SevenNet-0 (machine-learned potential) predicts that Hf2AlC MAX phase (P63/mmc) has a volume of 16.9 Å³ per atom.

rev-vdW-DF2 gives TiGeO$_{4}$ (No. 119) (-2.4% biaxial strain parallel to (001)) a volume of 11.1 Å³ per atom.

r2SCAN+SOC predicts that intermetallic CuZn$_{2}$Ga (No. 123) has a volume of 14.2 Å³ per atom.

optB88-vdW gives ordered Hf$_{0.5}$Ti$_{0.5}$Se$_{2}$ (No. 10) (external pressure of 2 GPa) a volume of 22.6 Å³ per atom.

PET-MAD-S 1.6 (machine-learned potential) predicts that Ga$_{4}$NP$_{2}$As (No. 6) has a volume of 18.3 Å³ per atom.

HSEsol+SOC gives yttrium rhodium phosphide (YRh$_{3}$P) (No. 107) a volume of 15.8 Å³ per atom.

DFT-PBEsol gives La6InAgZn4 (I4/mmm) (-1.2% uniaxial strain along [001]) a volume of 26.0 Å³ per atom.

DFT-PBEsol gives Sr2FeCuO6 (R-3) a volume of 11.0 Å³ per atom.